Simulation summary

Formula; Space group; System; Method; Remark; Result
Ga2AlAs3; #156; (11-20) surface, film 6.0 angstroms in thickness; DFT-LDA; -; ionization energy 5.18 eV
FeSi-type ruthenium monosilicide; #198; (001) surface, film 16.6 angstroms in thickness; PET-MAD-S 1.6 (machine-learned potential); -; surface energy 2.33 J/m2
rock-salt titanium carbide; -; substitutional Mn impurity at the Ti site, 1 out of 16; GGA-PBEsol; -; substitution energy 2.60 eV
RhCu5Al6; #47; neutral Al antisite on the Cu site (next to 8 Al, 5 Cu and 1 Rh), 24 atoms per supercell, pure elements as reference; PET-MAD-S 1.6 (machine-learned potential); -; defect formation energy 1.18 eV
CoRu; Cmcm; (001) surface, 11.7 Å film; GGA-PBEsol; -; surface energy 3.12 J/m2
hafnium carbide; -; film with its surfaces parallel to the (001) planes, film thickness ~12 Å; r2SCAN meta-GGA; -; density of states within about 0.2 eV of the Fermi level 0.127 states/eV per atom
ordered Sn0.5Ge0.5O2; #14; (010) surface, film 7.0 angstroms in thickness; GGA-PBEsol; -; electron affinity 6.41 eV
Na2TaNbO6; #160; -; MACE-MPA-0+D3(BJ) (machine-learned potential); -; energy of formation -2.72 eV/atom
MgZn5O6; #156; substitutional Ag impurity at the Zn site (site 2 of 5), 1 out of 15; GGA-PBEsol; -; "lattice constant a 3.254 Å; lattice constant c 15.66 Å; mean distance from the doped site to its 4 nearest neighbours 2.211 Å; change in volume per atom 1.442 %"
SnSi5C6; #146; substitutional In impurity at the Si site (site 1 of 3), with 10% indium; PBE+D3(BJ); -; "theoretical widest gap near the Fermi level 1.916 eV; theoretical gap between filled and empty levels 0.000 eV"
TaMoSeS3; -; freestanding sheet; DFT-LDA; -; "density of states within about 0.4 eV of the Fermi level 0.549 states/eV per atom; energy of mixing from TaMoSe4 and TaMoS4 as such sheets 7.343 meV/atom"
AgCuAl; Imm2; neutral Cu vacancy, 27-atom cell, from the pure elements; r2SCAN meta-GGA; doubtful: it includes the strain energy of another functional's geometry; defect formation energy 0.36 eV